DFT results

## Br2F4K2Zr (space group I4/mmm)
SevenNet-0 (machine-learned potential) results
remark: without LO-TO splitting
top optical phonon: 519 cm⁻¹

## Y6Cu2ZnAg3 (space group I4mm)
HSE results
calculated band gap: 0.00 eV

## Br2HTl (space group I4/mcm)
DFT-LDA results
mean electron mass: 0.30 electron masses

## AgAuNi6Zn4 (space group I4/mmm)
r²SCAN results
density: 10.34 g/cm³
mean distance to the nearest neighbour: 2.482 Å
lattice constant a: 3.970 Å
lattice constant c: 18.73 Å
mean distance from the Ni site to its first shell of neighbours: 2.648 Å

## pyrite IrO2, (001)-plane biaxial strain: +3%, cell clamped out of plane
PET-OMat-S (machine-learned potential) results
energy relative to the unstrained cell: 33.59 meV/atom
mean in-plane stress, positive in tension: 16.97 GPa

## AlKTe2 (space group Cccm)
SevenNet-l3i5+D3(BJ) (machine-learned potential) results
bulk modulus: 14 GPa

## CuNCO (space group Cmcm)
optB86b-vdW+U results
mean electron mass: 0.60 electron masses

## Ag4Ni (space group Immm)
HSE results
volume: 16.2 Å³ per atom

## Ru2TaZr (space group P4/mmm)
HSE results
volume: 16.4 Å³ per atom

## Fr2H6Zr (space group P-3m1)
HSE results
calculated band gap: 2.79 eV

## RbKNaSb (space group P63mc)
GGA-PBEsol results
lattice constant a: 5.631 Å
lattice constant c: 11.24 Å
density: 2.898 g/cm³
mean distance to the nearest neighbour: 3.465 Å

## ClI5K2Na4 (space group C2/m)
GGA-PBEsol results
hole mass (harmonic mean over directions): 0.899 m_e